Si3C [P3m1, #156] by PET-OMat-S (machine-learned potential) => E_form 0.27 eV/atom
intermetallic Li2Bi [Fd-3m, #227] by PBE => E_form -0.20 eV/atom
sodium lead manganese fluoride NaPbMnF6 [P321, #150] by PBE+U => E_form -2.79 eV/atom
nickel cobalt silicide NiCoSi [Pnma, #62] by PBEsol => E_form -0.57 eV/atom
Al2GaNP2 [P3m1] by PET-OMat-S (machine-learned potential) => E_form -0.44 eV/atom
Cd2SSe [R-3m, #166] by PBE => E_form -0.48 eV/atom
Li2CoOF2 [P4/nmm, #129] by PBE+U => E_form -2.49 eV/atom
Sn2Si4C5Ge [P3m1, #156] by rev-vdW-DF2 => E_form 0.17 eV/atom
Al3P2As [Cm] by optB86b-vdW (remark: doubtful: it includes the strain energy of another functional's geometry) => E_form -0.60 eV/atom
intermetallic HfPd5 [F-43m, #216] by PET-OMat-S (machine-learned potential) => E_form -0.39 eV/atom
CdMnSeTe [Cm] by PET-OMat-S (machine-learned potential) => E_form -0.38 eV/atom
Ca4GeBr4 [P-43m] by PBE => E_form -1.48 eV/atom